{"compound": "La3HgN", "space_group": "Pm-3m", "system": "(210) surface", "method": "r²SCAN", "surface energy [J m-2]": 0.92}
{"compound": "Mg3Al2Se6", "space_group": "#146", "system": "(11-23) surface plane", "method": "r²SCAN+rVV10", "surface energy [J m-2]": 0.56}
{"compound": "Sr2Rh5B4", "space_group": "Fmmm", "method": "r²SCAN", "B0 [GPa]": 162}
{"compound": "Fe2Co2Al", "space_group": "#166", "method": "r²SCAN", "average volume per atom [Å³ per atom]": 11.6}
{"compound": "Ga4SnS4", "space_group": "#205", "method": "HISS", "calculated Eg (HISS) [eV]": 3.13, "calculated HISS minimum direct gap minus fundamental gap [eV]": 0.00}
{"compound": "WPt8", "space_group": "#139", "system": "(110) surface plane", "method": "r²SCAN", "remark": "on (110), next to Pt", "r2SCAN E_act for H2S_ads dissociation [eV]": 0.08, "r2SCAN dissociative adsorption energy of H2S (adjacent fragments) [eV]": -1.83, "transition-state energy ETS for dissociative adsorption of H2S (r²SCAN) [eV]": -0.753}
{"compound": "YTi2Ga4", "space_group": "#139", "method": "r²SCAN", "maximum magnetic moment on an individual atom [μ_B]": 0.76, "saturation magnetization [T]": 0.00, "abs(P(EF)) [%]": 0.00, "lowest energy among non-FM spin configurations, referenced to FM [meV per magnetic atom]": -14}
{"compound": "Hf5Si3", "space_group": "#193", "system": "compare: mixture", "method": "BEEF-vdW against the same mixture relaxed again", "E(compound) − E(competing-phase mixture) in BEEF-vdW [meV/atom]": 41}